First-principles data

Compound  Symmetry  Case  Functional  Remark  Result
molybdenite (MoS2)  P63/mmc, no. 194  fluorine dopant on a sulfur site, μi = μi(pure element) for every species  r2SCAN+rVV10 with HSE06 band edges  not checked against measurements  midgap formation energy -0.57 eV; ground-state defect charge for EF − EV = Eg/2 0.00 e
AlSb  F-43m  F on Sb's site, with the pure elements as reservoirs  HSE06  not checked against measurements  midgap formation energy -1.28 eV; ground-state defect charge for EF − EV = Eg/2 0.00 e; formation energy E_f of the defect with charge +2 for a Fermi level at the top of the valence band -2.08 eV; formation energy E_f of the defect with charge 0 for a Fermi level at the top of the valence band -1.28 eV; formation energy E_f of the defect with charge -2 for a Fermi level at the top of the valence band 0.87 eV
rhombohedral YOF  -  arsenic dopant on a fluorine site, μi = μi(pure element) for every species  rev-vdW-DF2 with HSE06 band edges  not checked against measurements  midgap formation energy 10.28 eV; ground-state defect charge for EF − EV = Eg/2 1 e
ordered Sc0.125Al0.875N  Cm, no. 8  iron dopant on a scandium site, ordered alloy, chemical potentials referenced to the elemental phases  r2SCAN with HSE06 band edges  not checked against measurements  midgap formation energy 3.32 eV; ground-state defect charge for EF − EV = Eg/2 0.00 e
ordered In0.125Al0.875N  Cm, no. 8  arsenic in an interstitial position, ordered alloy, chemical potentials referenced to the elemental phases  rev-vdW-DF2 with HSE06 band edges  a lower state may be missing; not checked against measurements  midgap formation energy 7.53 eV; ground-state defect charge for EF − EV = Eg/2 0.00 e
ZrO2  P42/nmc, no. 137  silicon dopant on an oxygen site, μi = μi(pure element) for every species  r2SCAN with HSE06 band edges  an unsure finite-size correction; not checked against measurements  midgap formation energy 0.82 eV; ground-state defect charge for EF − EV = Eg/2 6 e
3C-SiC  F-43m, no. 216  cadmium dopant on a silicon site, μi = μi(pure element) for every species  HSE06  not checked against measurements  midgap formation energy 6.54 eV; ground-state defect charge for EF − EV = Eg/2 -1 e; formation energy E_f of the defect with charge +1 for a Fermi level at the top of the valence band 6.04 eV; formation energy E_f of the defect with charge 0 for a Fermi level at the top of the valence band 6.63 eV; formation energy E_f of the defect with charge -1 for a Fermi level at the top of the valence band 7.65 eV; formation energy E_f of the defect with charge -2 for a Fermi level at the top of the valence band 9.13 eV
ZnTe  F-43m  Ga on Zn's site, with the pure elements as reservoirs  HSE06  not checked against measurements  midgap formation energy 0.84 eV; ground-state defect charge for EF − EV = Eg/2 1 e; formation energy E_f of the defect with charge +1 for a Fermi level at the top of the valence band -0.32 eV; formation energy E_f of the defect with charge -1 for a Fermi level at the top of the valence band 3.25 eV
α-Ga2O3  R-3c, no. 167  copper dopant on a gallium site, μi = μi(pure element) for every species  HSE06  not checked against measurements  midgap formation energy 4.10 eV; ground-state defect charge for EF − EV = Eg/2 -1 e; formation energy E_f of the defect with charge +2 for a Fermi level at the top of the valence band 3.57 eV; formation energy E_f of the defect with charge +1 for a Fermi level at the top of the valence band 3.86 eV; formation energy E_f of the defect with charge 0 for a Fermi level at the top of the valence band 4.27 eV; formation energy E_f of the defect with charge -1 for a Fermi level at the top of the valence band 6.42 eV
tetragonal HfO2  -  erbium dopant on a hafnium site, μi = μi(pure element) for every species  rev-vdW-DF2 with HSE06 band edges  the guest's 4f shell is frozen; not checked against measurements  midgap formation energy 0.35 eV; ground-state defect charge for EF − EV = Eg/2 -1 e
ordered Ge0.25Si0.75  P-4m2, no. 115  lead dopant on a germanium site, ordered alloy, chemical potentials referenced to the elemental phases  r2SCAN with HSE06 band edges  not checked against measurements  midgap formation energy 1.30 eV; ground-state defect charge for EF − EV = Eg/2 0.00 e
HfZrO4  Cmmm  C on Zr's site, with the pure elements as reservoirs  r2SCAN with HSE06 band edges  not checked against measurements  midgap formation energy 9.68 eV; ground-state defect charge for EF − EV = Eg/2 0.00 e